## Cs3FeBr5 (I4/mcm)
r2SCAN+U+rVV10 results
electron effective mass: 25.00 m0

## VF2 (P42/mnm)
r2SCAN+U results
electron effective mass: 0.58 m0

## monoclinic SrPt<sub>4</sub>As<sub>6</sub> (No. 15)
r²SCAN results
electron effective mass: 0.29 m0

## tetragonal Cs<sub>2</sub>HfI<sub>2</sub>Br<sub>4</sub> (No. 139)
r2SCAN+rVV10 results
electron effective mass: 1.40 m0

## Na2SbF6 (P42/mnm)
r²SCAN results
electron effective mass: 5.00 m0

## tetragonal KSrSb (No. 129)
r2SCAN+rVV10 results
electron effective mass: 0.33 m0

## tetragonal BaPtBr<sub>4</sub> (No. 119)
r2SCAN+rVV10 results
electron effective mass: 0.76 m0

## tetragonal AgCd<sub>2</sub>GaS<sub>4</sub> (No. 121)
r²SCAN results
electron effective mass: 0.18 m0

## C9H12Cl2NO4P (P-1)
r2SCAN+rVV10 results
electron effective mass: 5.40 m0

## triclinic LuV<sub>2</sub>O<sub>6</sub> (No. 2)
r2SCAN+U results
electron effective mass: 16.00 m0

## monoclinic Rb<sub>2</sub>KTl<sub>3</sub>Cl<sub>6</sub> (No. 12)
r2SCAN+rVV10 results
electron effective mass: 0.50 m0

## tetragonal CsNaHgSe (No. 129)
r2SCAN+rVV10 results
electron effective mass: 0.31 m0

## tetragonal Ba<sub>2</sub>SrZr<sub>2</sub>O<sub>7</sub> (No. 139)
r²SCAN results
electron effective mass: 0.57 m0

## monoclinic K<sub>2</sub>SrCd<sub>2</sub>Se<sub>4</sub> (No. 12)
r2SCAN+rVV10 results
electron effective mass: 0.25 m0

## monoclinic Zr<sub>2</sub>CoRhSb<sub>2</sub> (No. 6)
r²SCAN results
electron effective mass: 1.90 m0

## GeSe (R3m)
r²SCAN results
electron effective mass: 0.24 m0

## rhombohedral Tl<sub>2</sub>BiInCl<sub>6</sub> (No. 146)
r2SCAN+rVV10 results
electron effective mass: 1.30 m0

## monoclinic CrV<sub>2</sub>O<sub>6</sub> (No. 5)
r2SCAN+U results
electron effective mass: 3.40 m0

## C13H15Cl4NO4 (P21)
r2SCAN+rVV10 results
electron effective mass: 13.00 m0

## monoclinic Tl<sub>2</sub>HgF<sub>8</sub> (No. 12)
r²SCAN results
electron effective mass: 0.40 m0

## cubic Rb<sub>2</sub>GeCl<sub>6</sub> (No. 225)
r2SCAN+rVV10 results
electron effective mass: 0.53 m0

## CuGa2Te3I (Cm)
r2SCAN+rVV10 results
electron effective mass: 0.33 m0

## monoclinic C<sub>16</sub>H<sub>10</sub>HgN<sub>4</sub>S<sub>4</sub> (No. 5)
r2SCAN+rVV10 results
electron effective mass: 0.70 m0

## monoclinic CaMg<sub>2</sub>F<sub>6</sub> (No. 12)
r²SCAN results
electron effective mass: 0.60 m0

## monoclinic LiAcMgSe<sub>3</sub> (No. 11)
r²SCAN results
electron effective mass: 0.59 m0

## rhombohedral Gd<sub>6</sub>OsO<sub>12</sub> (No. 148)
r²SCAN results
electron effective mass: 7.90 m0

## C20H20Cu5N6O14 (P-1)
r2SCAN+rVV10 results
electron effective mass: 33.00 m0

## orthorhombic CaScO(BO<sub>3</sub>) (No. 62)
r²SCAN results
electron effective mass: 3.20 m0

## triclinic Na(H<sub>2</sub>SO<sub>4</sub>)<sub>3</sub>(HSO<sub>4</sub>) (No. 1)
r2SCAN+rVV10 results
electron effective mass: 0.57 m0

## K2Ge3Te5 (C2/m)
r2SCAN+rVV10 results
electron effective mass: 0.29 m0

## KSrPSe4 (P21/m)
r2SCAN+rVV10 results
electron effective mass: 0.81 m0

## orthorhombic C<sub>14</sub>H<sub>18</sub>N<sub>3</sub>OP (No. 36)
r2SCAN+rVV10 results
electron effective mass: 1.40 m0